r2SCAN gives BaAg₂P₂ (I4/mmm) (constrained to the BaCu₂P₂ lattice) a resistivity times mean free path, ρλ (along c) of 16.40 10⁻¹⁶ Ω m².
HSE06 gives Ta₂V₂CN (Imm2) a computed band gap of 0.0 eV.
vdW-DF-cx gives MoTa2VC3 (R3m) a density of states within about 0.2 eV of the Fermi level of 0.472 states/eV per atom.
HSE06 predicts that Al6PAs5 (C222) (+0.75% biaxial strain in the (001) plane) has a computed band gap of 2.0 eV.
HSE06 predicts that Mg2HgZn2Se5 (R3m) (+2% uniaxial strain along [11-20]) has a computed smallest direct gap of 1.417 eV, an energy relative to the unstrained cell of 1.747 meV/atom and a uniaxial stress, positive in tension of 1.085 GPa.
r2SCAN gives CaMgAu₂ (P4/mmm) (under +3.6% shear between [100] and [001]) a computed band gap of 0.0 eV.
LDA gives KNaZn₂P₂ (P3̄m1) a computed smallest direct gap of 1.100 eV.
r2SCAN-L gives PdZn₂ (Fm3̄m) (constrained to the PdAl₂ lattice) a density of states within about 0.2 eV of the Fermi level of 0.308 states/eV per atom and a mean Fermi velocity of 11.04 10⁵ m/s.